formula	case	functional	remark	result
Zr segregated at the Σ3 (112)[11̄0] symmetric tilt grain boundary in fcc Rh	solute concentration at the boundary of 1 atom/0.71 nm²	r2SCAN meta-GGA	only its sign was checked against measurements	Rice-Wang strengthening energy per solute atom (positive = strengthening, negative = embrittling), solute in its most stable site on either fracture surface -0.17 eV; areal change in separation energy caused by the solute, for the most favorable site on either fracture surface -0.04 J m⁻²
Ta substitution for W at the (114)[11̄0] symmetric tilt GB in C11b-type WSi₂	solute concentration at the boundary of 1 atom/0.82 nm²	r2SCAN meta-GGA	not checked against measurements	Rice-Wang strengthening energy per solute atom (positive = strengthening, negative = embrittling), solute in its most stable site on either fracture surface -0.07 eV; areal change in separation energy caused by the solute, for the most favorable site on either fracture surface -0.01 J m⁻²; surface segregation energy from a substitutional site in bulk WSi₂, solute at its most stable site on either fracture surface (negative if bound) -0.45 eV
Sc-site Ni at the [001] symmetric tilt Σ5 (310) boundary in the L1₂ intermetallic Al₃Sc	solute concentration at the boundary of 1 atom/1.06 nm²	RPBE	not checked against measurements	Rice-Wang strengthening energy per solute atom (positive = strengthening, negative = embrittling), solute in its most stable site on either fracture surface -0.24 eV
Sc at the Cu(111)/β-Si₃N₄(0001) coincidence interface	1 solute per 0.50 nm², 9:1 surface unit cell match, twist angle 0°, Si₃N₄ strain -0.3% and -0.3%	RPBE	the same calculation in r2SCAN missed its lab check; an idealized interface, with no sites tried inside the Si3N4; the conductor would break within itself first; the fracture surfaces are metastable	solute-induced change in the work of separation per solute atom in the Rice-Wang model, solute on the Cu side after fracture (negative = embrittling) 1.14 eV
Mn substituted for Si in the [11̄0]-tilt Σ9 (221) symmetric grain boundary of fluorite CoSi₂	solute concentration at the boundary of 1 atom/1.27 nm²	RPBE	not checked against measurements	Rice-Wang strengthening energy per solute atom (positive = strengthening, negative = embrittling), solute in its most stable site on either fracture surface 0.22 eV
NiSi₂(111)/TiN(111) coincidence interface with Si and N terminations respectively, Sb on a Si site	1 solute per 0.88 nm², 7:12 surface unit cell match, twist angle 10.9°, TiN strain -2.8% and -2.8%	DFT (PBEsol)	the same calculation in r2SCAN missed its lab check; an idealized interface, with no sites tried inside the TiN; the fracture surfaces are metastable; the conductor would break within itself first	Rice-Wang change in work of separation per solute atom, solute on the TiN fracture surface (negative if embrittling) -2.01 eV
Ir at the bcc Mo Σ5 (310)[001] symmetric tilt GB	solute concentration at the boundary of 1 atom/0.78 nm²	DFT (PBEsol)	only its sign in r2SCAN was checked against measurements	ΔW_sep per solute atom (Rice-Wang), as-cleaved solute site, negative for embrittlement -0.24 eV
Ru substituting for Co at the coincidence interface of Si-terminated CoSi2(111) with Ru(0001)	one solute atom per 0.86 nm², matched at 7:13 surface cells, rotated by 5.2°, Ru strained by 2% and 2%	DFT (PBEsol)	the same calculation in r2SCAN missed its lab check; an idealized interface, with no sites tried inside the Ru; the conductor would break within itself first	solute-induced change in the work of separation per solute atom in the Rice-Wang model, solute on the Ru side after fracture (negative = embrittling) 3.55 eV
Ta solute atom in the Σ9 (221)/[11̄0] symmetric tilt GB of face-centred cubic Ir	solute concentration at the boundary of 1 atom/0.89 nm²	RPBE	only its sign in r2SCAN was checked against measurements	Rice-Wang strengthening energy per solute atom (positive = strengthening, negative = embrittling), solute in its most stable site on either fracture surface -0.23 eV
Ni substituting for Ir at the Σ3 (112)[11̄0] symmetric tilt grain boundary in IrAl with the CsCl structure	solute concentration at the boundary of 1 atom/0.88 nm²	DFT (PBEsol)	not checked against measurements	Rice-Wang strengthening energy per solute atom (positive = strengthening, negative = embrittling), solute in its most stable site on either fracture surface -0.30 eV
Sn at the coincidence-site interface joining W(001) to TiN(001)	1 solute per 0.80 nm², 8:9 surface unit cell match, twist angle 45°, TiN strain -0.2% and -0.2%	DFT (PBEsol)	the same calculation in r2SCAN missed its lab check; an idealized interface, with no sites tried inside the TiN	Rice-Wang change in work of separation per solute atom, solute on the TiN fracture surface (negative if embrittling) 0.78 eV
Mg segregated to the coincidence interface between Ru(0001) and Si-terminated 3C-SiC(111)	1 solute per 0.76 nm², 4:3 surface unit cell match, twist angle 30°, SiC strain 1.4% and 1.4%	DFT (PBEsol)	the same calculation in r2SCAN missed its lab check; an idealized interface, with no sites tried inside the SiC; includes a transfer of charge that parted faces wouldn't have	Rice-Wang change in work of separation per solute atom, solute on the SiC fracture surface (negative if embrittling) -1.20 eV
substitutional Sn_Cu at the coincidence boundary between θ-CuAl₂ (001) with Al termination and TiN (001)	1 solute per 0.72 nm², 1:4 surface unit cell match, twist angle 0°, TiN strain 0.3% and 0.3%	r2SCAN meta-GGA	this method missed its lab check; an idealized interface, with no sites tried inside the TiN	Rice-Wang change in work of separation per solute atom, solute on the TiN fracture surface (negative if embrittling) -0.51 eV; change in work of separation per unit area, solute on the TiN fracture surface -0.11 J m⁻²
Ti substituting for Si at the coincidence interface of tetragonal WSi₂(110) with N-terminated TiN(111)	1 solute per 0.71 nm², 4:9 surface unit cell match, twist angle 0.2°, TiN strain 1.2% and 0.4%	DFT (PBEsol)	the same calculation in r2SCAN missed its lab check; an idealized interface, with no sites tried inside the TiN; the fracture surfaces are metastable	Rice-Wang change in work of separation per solute atom, solute on the TiN fracture surface (negative if embrittling) -0.91 eV
P in place of Si at the WSi₂(110) (tetragonal) / TaN(0001) (WC-type, Ta-terminated) coincidence interface	1 solute per 0.71 nm², 4:9 surface unit cell match, twist angle 0.2°, TaN strain 3.1% and 2.3%	DFT (PBEsol)	the same calculation in r2SCAN missed its lab check; an idealized interface, with no sites tried inside the TaN; the conductor would break within itself first	Rice-Wang change in work of separation per solute atom, solute on the WSi₂ fracture surface (negative if embrittling) -0.01 eV
S substituting for Co at the coincidence interface of B20 CoSi(001) with bcc Ta(110)	one solute per 1.15 nm² of interface, lattice-matched at 6:15 surface cells with a 1° twist, mismatch strain of 2.7% and -3.2% taken up by Ta	r2SCAN meta-GGA	this method missed its lab check; an idealized interface, with no sites tried inside the Ta; r2SCAN probably overstates its magnetism; a lower, rearranged form isn't counted; the host has moments that may be an artifact; the interface was relaxed in a higher electronic state; a lower, rearranged form on a fracture surface isn't counted; the conductor would break within itself first	Rice-Wang change in work of separation per solute atom, solute on the CoSi fracture surface (negative if embrittling) -0.84 eV; change in work of separation per unit area, solute on the CoSi fracture surface -0.12 J m⁻²